Simulation summary

* MgCrMoO6 [Cm]: hybrid DFT (HSE06) max. atomic spin moment ms 1.881 μ_B
* Ni2CuIn2 [P3m1]: DFT (r2SCAN) density of electronic states g(E) within roughly 0.2 eV on either side of the Fermi level 0.563 states/eV per atom, Hill shear modulus 38.46 GPa, polycrystalline Young's modulus (Hill) 104.2 GPa, elastic stiffness constant C11 181.9 GPa, elastic stiffness constant C12 108.6 GPa, elastic stiffness constant C13 65.62 GPa
* Fe2Co5Ni [I4/mmm]: PET-OMat-S (machine-learned potential) volume per atom 11.0 A^3/atom
* YAu2Sn2 [P4/nmm]: WC density of electronic states g(E) within roughly 0.2 eV on either side of the Fermi level 0.310 states/eV per atom
* As2Se3, two-dimensional crystal, isotropic in-plane strain of -1.2%: DFT-PBEsol E_vac − E_CBM 4.24 eV
* Sc3Ag2Cu [P-3m1]: DFT (r2SCAN) volume per atom 19.0 A^3/atom
* Hf2ZnNi3Al2 [P3m1]: MACE-MPA-0 (machine-learned potential) lowest optical phonon frequency at Γ (imaginary shown as negative) 87.11 1/cm
* cubic spinel CoFe2O4: DFT-PBEsol (remark: doubtful: two programs disagree under PBEsol) density of electronic states g(E) within roughly 0.4 eV on either side of the Fermi level 0.802 states/eV per atom, spin polarization near the Fermi level -93.22 %
* Li4HF3 [Pm-3m], +1.5% [111] uniaxial strain, lateral dimensions fixed: DFT (r2SCAN) (remark: doubtful: the differences between the cells may be largely numerical noise or rounding) reciprocal of the direction-averaged inverse hole effective mass 2.079 m_e
* Hf2Fe7 [C2/m]: DFT-PBEsol lattice parameter a 4.730 Å, b-axis length 8.206 Å, unit-cell parameter c 6.178 Å, crystallographic density Dx 10.72 g/cc, mean NN distance 2.483 Å, β angle of the conventional unit cell 104.9 degrees
* Ta4Cr2C3 [P3m1]: DFT (r2SCAN) E_form -0.39 eV/atom
* BaAl4 [I4/mmm], +1.5% biaxial strain in the (001) plane: SCAN volume per atom 23.9 A^3/atom